Crystal	Space group	Method	Result
triclinic Sr₃V₂O₆	P1̄, #2	DFT-HSE06	sizes of the largest moments within atomic spheres (V) 1.51 μB
triclinic Li₂Ag(CO₃)₂	P1̄, #2	DFT-HSE06	sizes of the largest moments within atomic spheres (Ag) 0.53 μB
trigonal RbPbVCl₆	P312, #149	DFT-HSE06	sizes of the largest moments within atomic spheres (V) 1.76 μB
Ba2MgNbO6	Fm-3m	DFT-HSE06	sizes of the largest moments within atomic spheres (O) 0.18 μB
monoclinic RbZnNiCl₆	C2, #5	DFT-HSE06	sizes of the largest moments within atomic spheres (Ni) 1.08 μB
orthorhombic Ca₃Cr₂O₇	Cmc2₁, #36	DFT-HSE06	sizes of the largest moments within atomic spheres (Cr) 1.63 μB
monoclinic Na₂CrCl₆	P2₁/c, #14	DFT-HSE06	sizes of the largest moments within atomic spheres (Cr) 2.07 μB
MgMn2WO6	P21/c	DFT-HSE06	sizes of the largest moments within atomic spheres (Mn) 4.20 μB
monoclinic La₅Pd₂O₁₂	C2/m, #12	DFT-HSE06	sizes of the largest moments within atomic spheres (O) 0.17 μB; sizes of the largest moments within atomic spheres (Pd) 0.13 μB
triclinic K₂TlRuCl₆	P1̄, #2	DFT-HSE06	sizes of the largest moments within atomic spheres (Ru) 0.75 μB
Ce₂Hf₂O₇ pyrochlore	-	DFT-HSE06	sizes of the largest moments within atomic spheres (Ce) 0.93 μB
NaAcTc2O8	I-4	DFT-HSE06	sizes of the largest moments within atomic spheres (Tc) 0.43 μB
monoclinic CaTi₄O₈	C2/m, #12	DFT-HSE06	sizes of the largest moments within atomic spheres (Ti) 0.69 μB
BaNiF5	Immm	DFT-HSE06	sizes of the largest moments within atomic spheres (Ni) 0.86 μB
rhombohedral Na₂TlFeF₆	R3, #146	DFT-HSE06	sizes of the largest moments within atomic spheres (Fe) 4.11 μB
tetragonal Rb₂MgNiF₆	P4/mmm, #123	DFT-HSE06	sizes of the largest moments within atomic spheres (Ni) 1.77 μB